Simulation summary

With DFT-r2SCAN, we obtain for Sn5Ge2Si5 (space group Pm, #6) a DOS near E_F (about ±0.4 eV) of 0.088 states/eV per atom.
With DFT-r2SCAN, we obtain for the (110) surface of Ta3Ru4Al (space group P4/mmm) (4.3 Å film) a DOS near E_F (about ±0.2 eV) of 0.670 states/eV per atom.
Calculations on a substitutional Nb impurity at the Si site (Nb_{Si}) in CaIrO3-type magnesium metasilicate (sublattice concentration 1/12) with DFT-r2SCAN yield a total spin moment m_s of the cell of 1 μ_B.
With N12, we obtain for Na substituting for Co in CoPt3 (space group Pm-3m) (1 in 8) a DOS near E_F (about ±0.4 eV) of 1.270 states/eV per atom, a spin polarisation near the Fermi level of -39.25 %, a total spin moment m_s of the cell of 18.92 μ_B and a largest local magnetic moment (spin contribution) of 1.850 μ_B.
With PET-OMat-S (machine-learned potential), we obtain for dicobalt nitride (11-20) (space group P-31m, #162) (4.6-Å-thick slab) a surface energy γ of 1.59 J/m2.
Calculations on MgPbSnSe3 (11-20) (space group P3m1, #156) (6.2-Å-thick slab) with TASK yield an ionization energy of 4.50 eV.
With DFT-r2SCAN, we obtain for a substitutional Ga impurity at the Al site (Ga_{Al}) (site 2 of 4) in Hf3NbAl8 (space group Cm, #8) (sublattice concentration 1/24) a DOS near E_F (about ±0.4 eV) of 0.382 states/eV per atom.
Calculations on a neutral Hg antisite on the Te site (Hg_{Te}) (site 3 of 3) in Hg7STe6 (space group I-4m2, #119) (simulation box of 28 atoms) with DFT-HSE06 (remark: doubtful: the moment doesn't fit the electron count, so bands are partly filled on this k-mesh) yield a calculated gap between the highest occupied and lowest unoccupied levels of 0.000 eV, a total spin moment m_s of the cell of 1.25 μ_B and a largest local magnetic moment (spin contribution) of 0.074 μ_B.
With DFT-HSE06, we obtain for copper antimony disulfide (110) (space group C2/c, #15) (9.8-Å-thick slab) (remark: doubtful: this k-mesh is coarse for a metal) an ionization energy of 5.30 eV. In experiments on CuSbS2 (Pnma), the ionisation energy is 4.98 eV (surface cleaned in vacuo, no thermal treatment, Sb- and S-rich surface, XPS).
Calculations on MgHfIr2 (space group P4/mmm) with DFT-PBEsol yield an arithmetic mean of the Voigt and Reuss shear moduli of 97.07 GPa, a Hill Young's modulus E_H of 247.8 GPa, an elastic stiffness constant C11 of 300.2 GPa, an elastic stiffness constant C12 of 155.1 GPa, an elastic stiffness constant C13 of 114.8 GPa and an elastic stiffness constant C33 of 297.2 GPa.
Calculations on CaPtGe (001) (space group P213, #198) (6.4-Å-thick slab) with DFT-r2SCAN yield a mean nearest-neighbor separation of 2.559 angstrom, a geometric slab thickness excluding atomic radii of 5.388 angstrom and a minimum distance between any two atoms of 2.349 angstrom.
Calculations on L12 Pt3Ag (311) (space group Pm-3m, #221) (7.1-Å-thick slab) with DFT-HSE06 yield a workfunction of 5.24 eV.
Calculations on a substitutional Ba impurity at the Sr site (Ba_{Sr}) in SrIrRh2Ga4 (space group R-3m, #166) (sublattice concentration 1/4) with r2SCAN+SOC yield a substitutional energy of 0.20 eV.
Calculations on a substitutional Si impurity at the Ge site (Si_{Ge}) in Li2ZnGeS4 (space group Pc, #7) (sublattice concentration 1/8) with DFT-r2SCAN yield a calculated widest band gap in the vicinity of the Fermi level of 3.211 eV and a calculated gap between the highest occupied and lowest unoccupied levels of 3.211 eV. When undoped Li2ZnGeS4 (β, monoclinic, Pc) is measured, the band gap is 3.49 eV.
Calculations on epsilon-FeSi-type nickel monosilicide with PBEsol+DMFT yield a calculated band gap E_g of 0.00 eV. Experiment gives NiSi (Pnma) a band gap of 0 eV (metallic, no gap).
With DFT-PBEsol, we obtain for LaSc3Co4Ge2Si2 (space group I4mm, #107) an aggregate compressional wave velocity V_P of 4.783 km/s, a transverse acoustic velocity v_T in polycrystalline form of 2.425 km/s and a θ_D from the mean sound velocity of 319.6 K.
With DFT-HSE06, we obtain for the (010) surface of SrHN (space group Pnma) (7.8 Å film) (remark: doubtful: it includes the strain energy of another functional's geometry) a surface energy γ of 0.68 J/m2.
With DFT-r2SCAN, we obtain for TiNbAlN (space group P-6m2, #187) a length of lattice vector a of 3.002 angstrom and a lattice parameter c of 13.91 angstrom.
Calculations on a neutral Al vacancy in AlSb (space group P42/mnm) (32-atom cell) with DFT-r2SCAN yield an average outward displacement of the defect's nearest neighbors of -0.171 angstrom and a greatest distance moved by any host atom of 0.231 angstrom.
Calculations on TaNbNi2Al4 (space group Cm, #8) with DFT-r2SCAN yield a formation enthalpy of -0.25 eV per atom.
With DFT-PBEsol, we obtain for the (001) surface of TaMoSi (space group Pnma) (8.0 Å film) a calculated band gap E_g of 0.00 eV.
With mBEEF, we obtain for a substitutional Re impurity at the Y site (Re_{Y}) in Y2BiO2 (space group I4/mmm, #139) (sublattice concentration 1/10) a DOS near E_F (about ±0.4 eV) of 0.218 states/eV per atom, a spin polarisation near the Fermi level of -23.08 %, a total spin moment m_s of the cell of 1.008 μ_B and a largest local magnetic moment (spin contribution) of 0.881 μ_B.
Calculations on PtSnS4 (space group C2/m, #12) with SevenNet-l3i5+D3(BJ) (machine-learned potential) yield an arithmetic mean of the Voigt and Reuss shear moduli of 20.59 GPa, a Hill Young's modulus E_H of 53.73 GPa and a ν_VRH of 0.304.
With BEEF-vdW, we obtain for MgLaAg (space group P-62m, #189) a formation enthalpy of -0.26 eV per atom.
With DFT-PBEsol, we obtain for a neutral vacancy on the Zn sublattice (V_{Zn}) (site 2 of 4) in Mg3Zn4S7 (space group Cm, #8) (simulation box of 42 atoms) (remark: doubtful: the moment doesn't fit the electron count, so bands are partly filled on this k-mesh) a total spin moment m_s of the cell of 1.208 μ_B and a largest local magnetic moment (spin contribution) of 0.187 μ_B.
Calculations on Mo2CoNiSi2 (11-20) (space group R3m, #160) (5.8-Å-thick slab) with DFT (LDA) yield a DOS near E_F (about ±0.2 eV) of 0.932 states/eV per atom.
With DFT-PBEsol, we obtain for CdSn4Te5 (110) (space group I4, #79) (13.9-Å-thick slab) a mean nearest-neighbor separation of 2.957 angstrom, a geometric slab thickness excluding atomic radii of 12.08 angstrom and a minimum distance between any two atoms of 2.871 angstrom.
With DFT-PBEsol, we obtain for Bi3SbTe6 (space group P21/m, #11) a θ_D from the mean sound velocity of 113.0 K.
Calculations on Co2Pd7Ni5 (space group P3m1) with OFR2 yield a DOS near E_F (about ±0.4 eV) of 1.346 states/eV per atom, a spin polarisation near the Fermi level of -62.35 % and a largest local magnetic moment (spin contribution) of 2.056 μ_B.
Calculations on a substitutional Mn impurity at the Ru site (Mn_{Ru}) (6-fold site) in Sc4Ru7Ge6 (space group Im-3m, #229) (sublattice concentration 1/14) with DFT-HSE06 (remark: doubtful) yield a total spin moment m_s of the cell of 1.567 μ_B.
With HSE03, we obtain for the (010) surface of Mg2C3 (space group C2/m) (11.6 Å film) (remark: doubtful: it includes the strain energy of another functional's geometry) a surface energy γ of 0.72 J/m2.
Calculations on YZn3N3 (space group P63/mmc, #194) with PET-OMat-S+D3(BJ) (machine-learned potential) yield an arithmetic mean of the Voigt and Reuss shear moduli of 83.15 GPa, a Hill Young's modulus E_H of 210.7 GPa, an elastic stiffness constant C11 of 281.7 GPa, an elastic stiffness constant C12 of 106.6 GPa, an elastic stiffness constant C13 of 75.87 GPa and an elastic stiffness constant C33 of 276.5 GPa.